Simulation summary

amorphous form of InGaZnO$_{4}$, In atom (bonded to 6 O; 3.92 Å from the defect) at an O vacancy holding two H (charge +2; as one H on metal and a hydroxyl; the missing O was bonded to 2 Ga and 1 Zn; nearest metals Ga at 1.8 Å, Ga at 1.9 Å, Zn at 2.5 Å, Zn at 3.9 Å and Ga at 3.9 Å) | LAK on r2SCAN geometries (remark: such values missed their lab check, which had only other elements; a learned potential made the glass) | C_Q(¹¹⁵In) -261 MHz